Calculated properties

r2SCAN on HSE06 geometries run on bixbyite In2O3 in Ia-3, no. 206, Y at the In position (Y_In), charge +1, spin 1/2, on the In site with 6 O at a mean 2.19 Å, about C2 symmetry, nucleus: In with 6 O at 2.12 to 2.26 Å, 2.26 Å from the atom with the most spin, mean of 2 alike finished: indium-115 quadrupole coupling constant eQV_zz/h = 155 MHz, net unpaired spin inside the atomic Voronoi polyhedron = -0.004 electrons
PBEsol on HSE06 geometries run on InGaZnO4 in P2/m, Li on Zn's site next to interstitial H, Ga and Zn ordered in rows, charge +1, spin 1/2, about C1 symmetry, nucleus: In with 6 O at 2.14 to 2.29 Å and 1 H at 2.41 Å, 4.75 Å from the atom with the most spin finished: indium-115 quadrupole coupling constant eQV_zz/h = 190 MHz, net unpaired spin inside the atomic Voronoi polyhedron = 0.000 electrons
PBEsol on HSE06 geometries run on wurtzite ZnO, complex of a Zn vacancy and In at the Zn position (V_Zn–In_Zn), charge 0, spin 1/2, about C1 symmetry, nucleus: In with 4 O at 1.98 to 2.16 Å, part of the defect, 4.56 Å from the atom with the most spin finished: indium-115 quadrupole coupling constant eQV_zz/h = 243 MHz, net unpaired spin inside the atomic Voronoi polyhedron = 0.000 electrons